Calculated properties

Within r2SCAN, MgTiIr$_{2}$ [P4/mmm] is found to have a Bader partial charge averaged over Mg sites of 1.62 e, a Bader partial charge averaged over Ti sites of 1.63 e and a Bader partial charge averaged over Ir sites of -1.62 e. KTc$_{2}$Cl$_{11}$ [P-1] was studied in r2SCAN+rVV10, where its minimum technetium–chlorine bond distance d$_{min}$ equals 2.22 angstrom and its minimum potassium–chlorine bond distance d$_{min}$ equals 3.19 angstrom.